Computed values

PBEsol predicts that a Br dopant on a Se site in Ag3NO3Se [#161] (site fraction 1/4) has a calculated widest DOS gap near the Fermi level EF of 0.510 eV and a calculated occupied-unoccupied gap of 0.000 eV.
HSE06 gives an Ag dopant on an In site in BiIn2Ti5 [#139] (site fraction 1/8) a density of states within about 0.4 eV of the Fermi energy of 0.649 states/eV per atom.
r²SCAN gives a neutral Sn antisite on the Mo site in Sn5Mo [#140] (periodic cell with 24 atoms) an avg. 1NN radial relaxation around the defect (+ outward, − inward) of 0.142 angstrom and a maximum change in position of a host atom of 0.167 angstrom.
HSE06 predicts that the (110) surface of ScSeS [P-1] (11.5 Å film) has a calculated minimum vertical band gap of 2.277 eV.
r²SCAN predicts that ordered K0.5Li0.5Br [#63] has a calculated minimum vertical band gap of 5.137 eV.
MACE-MPA-0 (machine-learned potential) predicts that Ta2PdS4Se2 [#12] (remark: doubtful: it includes the strain energy of another functional's geometry) has an E_f of -0.78 eV per atom.
HSE12s gives Sn6Ni4Y [#121] a density of states within about 0.4 eV of the Fermi energy of 0.386 states/eV per atom.
r2SCAN+SOC predicts that the (0 1 0) face of Zn5Pd [#65] (5.8 Å slab) has a work function φ of 4.41 eV.
r²SCAN gives the (100) surface of MnFe2Pt [I4/mmm] (7.2 Å film) (remark: not the ground state) a density of states within about 0.2 eV of the Fermi energy of 0.734 states/eV per atom, a spin polarization near the Fermi level of -53.82 % and a maximum site-projected spin moment of 4.113 μ_B.
SevenNet-0 (machine-learned potential) predicts that a Cl dopant on an O site (site 2 of 3) in Ir3Ba2O8 [#12] (site fraction 1/16) has a substitutional energy of 0.67 eV.
PBEsol gives Sr5Zn6 [C2/m] a density of states within about 0.4 eV of the Fermi energy of 0.822 states/eV per atom.
PET-OMat-S (machine-learned potential) gives a neutral P antisite on the Al site in AlGa3P2Sb2 [#156] (pure-element reservoirs, 32-atom supercell) a defect formation energy of 1.49 eV.
WC predicts that the (11-20) surface of BaYPt2P2 [P-3m1] (8.2 Å film) (remark: doubtful: it includes the strain energy of another functional's geometry) has a specific surface energy of 1.32 J/m².
r2SCAN+D3(BJ)-ATM gives SrScAs [P4/nmm] a volume of 28.9 Å3/atom.
HSE06 predicts that a neutral Sb vacancy (6-fold site) in MnSb4Se7 [C2/m] (36-atom cell) (remark: not the ground state; doubtful: the moment doesn't fit the electron count, so bands are partly filled on this k-mesh) has a calculated widest DOS gap near the Fermi level EF of 0.883 eV, a calculated occupied-unoccupied gap of 0.000 eV, a total magnetization of the cell of 12.5 μ_B and a maximum site-projected spin moment of 4.382 μ_B.
MS-B86bl predicts that the (0 1 0) face of CrAs2 [#36] (5.7 Å slab) (remark: doubtful: it includes the strain energy of another functional's geometry) has a specific surface energy of 0.45 J/m².